When BiNaS2 (R-3m) (+1.6% biaxial strain parallel to (0001)) is calculated with DFT (PBE), the me* is 0.25 m_e.
We ran DFT (PBEsol) on Ca2AsH (P-6m2) (at 6 GPa) and found that its me* is 1.36 m_e.
When BaSrHf2O6 (P4/mmm) (at 5 GPa) is calculated with revPBE, the me* is 0.47 m_e.
When Ba2HfO6Zr (P4/mmm) (P = 3 GPa) is calculated with vdW-DF, the me* is 0.50 m_e.
We ran DFT (PBEsol) on K2WO4 (C2/m) (+1.6% biaxial strain in the (001) plane, other dimensions held) and found that its me* is 0.59 m_e.
When ordered W0.75Mo0.25S2 (P-6m2) (P = 3 GPa) is calculated with r2SCAN meta-GGA, the me* is 0.50 m_e.
We ran optB88-vdW on BiCaScSe2Te2 (P2/m) (remark: doubtful) and found that its me* is 0.50 m_e.
We ran GFN1-xTB (tight binding) on ordered Sn0.2Si0.8C (I-4m2) ((100)-plane biaxial strain: +1.5%, cell clamped out of plane) and found that its me* is 0.45 m_e.
We ran r2SCAN+rVV10 on HfO6Sr2Ti (Pmm2) (-1.5% biaxial strain parallel to (010)) (remark: doubtful) and found that its me* is 0.94 m_e.
We ran PW91 on AuNaO2 (C2/m) and found that its me* is 0.68 m_e.
When CdNa2O4Si (C222_1) is calculated with DFT (PBEsol), the me* is 0.43 m_e.
We ran DFT (PBEsol) on InN8Sc3Y4 (P2/m) (uniaxially strained by +2% along [001]) (remark: doubtful) and found that its me* is 0.23 m_e.
We ran r2SCAN+D3(BJ) on N11Na3V6 (P4bm) (+1.2% biaxial strain parallel to (100)) and found that its me* is 1.63 m_e.
We ran DFT-LDA on BaO6SrTi2 (P4/mmm) (+1.5% biaxial strain parallel to (001)) and found that its me* is 0.54 m_e.
We ran DFT (PBEsol) on F4LiSc (R-3m) (remark: doubtful) and found that its me* is 7.74 m_e.
We ran rSCAN on Al2O6SrTi (R32) and found that its me* is 1.51 m_e.
When a sheet of MoSe2 (+1.2% uniaxial strain in its plane, at right angles to a shortest lattice vector) is calculated with DFT (PBE), the me* is 0.52 m_e.
When ordered Ge0.2Si0.8C (R3m) is calculated with GFN1-xTB (tight binding), the me* is 0.56 m_e.
We ran DFT (PBEsol) on C2Li3Si (Imm2) and found that its me* is 0.84 m_e.
When hexagonal La2O3 (P-3m1) (-4.5% biaxial strain in the (11-20) plane) is calculated with DFT (PBEsol), the me* is 1.11 m_e.
When BrCl5Cs2Tl2 (I4mm) (uniaxially strained by -2.4% along [100]) is calculated with DFT (PBEsol), the me* is 0.24 m_e.
We ran PBEsol+D3(BJ) on As2Ga5P2Sb (Cm) and found that its me* is 0.05 m_e.
We ran r2SCAN+D3(BJ) on ordered In0.5Ga0.5S (R3m) and found that its me* is 0.19 m_e.
When an ultrathin sheet of MoS2 is calculated with WC, the me* is 0.45 m_e.
When O6Pb2SnTi (Fm-3m) (P = 3 GPa) is calculated with r2SCAN meta-GGA, the me* is 0.30 m_e.
We ran r2SCAN meta-GGA on CsI6PtRb (F-43m) (-1.6% biaxial strain parallel to (111)) and found that its me* is 0.36 m_e.
When hexagonal LiO (P6_3/mmc) is calculated with r2SCAN meta-GGA, the me* is 0.88 m_e.
When O6Pb2TiZr (Pmm2) (+3.38% [100]/[001] shear strain) is calculated with DFT (PBE) (remark: doubtful), the me* is 1.08 m_e.
When HfI8Sn (P2) is calculated with PBE+D3(BJ), the me* is 1.12 m_e.
We ran DFT-LDA on HO2Sc (Cmc2_1) (P = 2 GPa) (remark: doubtful) and found that its me* is 1.52 m_e.
We ran DFT (PBE) on AlGaInN3 (Cmc2_1) and found that its me* is 0.18 m_e.
We ran DFT (PBEsol) on N2OSi2 (Cmc2_1) and found that its me* is 0.46 m_e.